Simulation summary

crystal & case & method & remark & result \\
\hline
clean ruthenium (0001) surface & reaction AlEt3 → AlEt2* + Et* (AlEt3 = triethylaluminium) at a full inhibitor layer of aniline (bound by aniline → C6H6N* + ½ H2; 1.9 per nm²), less one molecule per cell,, 1.57 nm² cell & r2SCAN+rVV10 & not checked against measurements; an unconfirmed saddle & apparent activation energy relative to the separated reactants -2.82 eV \\
amorphous In-Ga-Zn-O (In:Ga:Zn = 1:1:2) & O atom (bonded to 2 In and 1 Ga at 1.83 to 2.21 Å), defect-free, quenched sample 6 & DFT-r2SCAN & such values missed their lab check; a learned potential made the glass & ¹⁷O C_Q 5.66 MHz; quadrupolar asymmetry parameter ηQ 0.66 \\